Calculated properties

Task: estimate the PBEsol+SOC result for cobalt hafnium zirconium silicide (Co4HfZrSi4) in P4/mmm, No. 123.
Answer: average DOS within approximately ±0.4 eV of the Fermi level 0.574 states/eV per atom